Simulation summary

At the DFT-HSE06 level, HfZrTi2O8 in P2 (remark: doubtful: it includes the strain energy of another functional's geometry) shows a mixing enthalpy with respect to P2/c ZrTiO₄ and P2/c HfTiO₄ of -0.003 meV atom⁻¹.